r²SCAN+rVV10 run on pyrite-type PbO2 (Pa-3), Sb substituting for Pb, 1 in 8 finished: calculated gap between the highest occupied and lowest unoccupied levels = 0.000 eV
SCAN+rVV10 run on orthorhombic RbTe (Pbam), Sr atom occupying a Rb lattice site, site fraction 1/16 (remark: doubtful: a missing or small moment may come from starting with too little spin, or none) finished: calculated gap between the highest occupied and lowest unoccupied levels = 0.000 eV
r²SCAN+rVV10 run on TiMo2Se2Te4 (P3m1), Sb substituting for Te (site 2 of 4), 1 in 16 finished: calculated gap between the highest occupied and lowest unoccupied levels = 0.000 eV
r²SCAN+D3(BJ)+SOC run on monoclinic AsGa2InSb2 (Pm), Si atom occupying an As lattice site (next to 4 Ga), site fraction 1/4 finished: calculated gap between the highest occupied and lowest unoccupied levels = 0.000 eV
HSE run on monoclinic AlAs6In5 (Pm), neutral As self-interstitial, 24-site supercell finished: calculated gap between the highest occupied and lowest unoccupied levels = 0.000 eV
r²SCAN-L run on orthorhombic ordered Ge0.0625Si0.9375 (Pmm2), neutral Si-site vacancy (site 4 of 11), 32-site supercell finished: calculated gap between the highest occupied and lowest unoccupied levels = 0.000 eV
HSE06+D3(BJ) run on BiSb3Te3 (C2/m), S substituting for Te (next to 3 Sb), 1 in 18 finished: calculated gap between the highest occupied and lowest unoccupied levels = 0.182 eV
DFT-LDA run on monoclinic As3Ga7P3Sb (Cm), neutral P on the As site (site 2 of 3), 42-site supercell finished: calculated gap between the highest occupied and lowest unoccupied levels = 0.000 eV
HSE12 run on In8As7Sb (R3) (remark: doubtful: the k-points may have missed a band edge, or a crossing of bands) finished: calculated gap between the highest occupied and lowest unoccupied levels = 0.034 eV
GGA-PBEsol run on B20 cobalt monosilicide, Ag atom occupying a Si lattice site, with 3.12% silver finished: calculated gap between the highest occupied and lowest unoccupied levels = 0.000 eV
N12 run on monoclinic HfSe3 (hafnium triselenide) (P21/m), Mg atom occupying a Se lattice site (site 3 of 3), site fraction 1/24 (remark: doubtful: a missing or small moment may come from starting with too little spin, or none) finished: calculated gap between the highest occupied and lowest unoccupied levels = 0.000 eV
HISS run on zinc-blende boron phosphide, Te atom occupying a B lattice site, site fraction 1/27 finished: calculated gap between the highest occupied and lowest unoccupied levels = 0.000 eV
r²SCAN+rVV10 run on Ga4AlSb5 (Cm), neutral Sb vacancy (site 4 of 5), 30-atom cell finished: calculated gap between the highest occupied and lowest unoccupied levels = 0.000 eV
PBE0 run on hexagonal BaNiO3 (barium nickelate) (P63mc), Ta atom occupying a Ni lattice site, site fraction 1/6 finished: calculated gap between the highest occupied and lowest unoccupied levels = 2.306 eV, total spin magnetic moment of the cell = 1 μB, highest spin magnetic moment among all atomic sites = 0.865 μB
GGA-PBEsol run on CuHg2GaS4 (I-4), Ag substituting for Hg (site 2 of 2), 10% Ag finished: calculated gap between the highest occupied and lowest unoccupied levels = 0.000 eV, calculated widest DOS gap near the Fermi level EF = 0.203 eV
DFT-LDA run on rhombohedral GaS (gallium(II) sulfide) (R-3m), Ru atom occupying a Ga lattice site, site fraction 1/14 finished: calculated gap between the highest occupied and lowest unoccupied levels = 0.000 eV
optB88-vdW run on monoclinic ordered Hg0.25Zn0.75S0.75Te0.25 (Cm), In atom occupying a Hg lattice site, site fraction 1/4 finished: calculated gap between the highest occupied and lowest unoccupied levels = 0.000 eV
r²SCAN0 run on BaSr2CaTe4 (P2/m), Bi substituting for Te (next to 2 Ba, 1 Ca and 3 Sr), 1 in 16 finished: calculated gap between the highest occupied and lowest unoccupied levels = 1.591 eV, total spin magnetic moment of the cell = 1 μB, highest spin magnetic moment among all atomic sites = 0.529 μB
HSE run on triclinic Cl7Mo2O2Tl (P-1) finished: calculated gap between the highest occupied and lowest unoccupied levels = 2.419 eV, highest spin magnetic moment among all atomic sites = 0.893 μB
HSE run on double perovskite strontium aluminum niobate, Hg atom occupying an Al lattice site, site fraction 1/4 finished: calculated gap between the highest occupied and lowest unoccupied levels = 0.000 eV
DD-RSH-CAM run on RuCd2C6N6 (P-31m), Se substituting for N, 1 in 18 finished: calculated gap between the highest occupied and lowest unoccupied levels = 2.984 eV, total spin magnetic moment of the cell = 1 μB, highest spin magnetic moment among all atomic sites = 0.477 μB
HSE run on NaLiNb2Se4 (P-3m1), neutral Nb interstitial, 32-atom cell finished: calculated gap between the highest occupied and lowest unoccupied levels = 0.000 eV
GGA-PBEsol run on monoclinic As2Ga6PSb3 (Cm), neutral Sb on the As site (site 2 of 2), 36-site supercell finished: calculated gap between the highest occupied and lowest unoccupied levels = 0.000 eV
DFT-LDA run on monoclinic PbSe5Sn4 (C2/m), neutral Se-site vacancy (next to 1 Pb and 5 Sn), 30-site supercell finished: calculated gap between the highest occupied and lowest unoccupied levels = 0.180 eV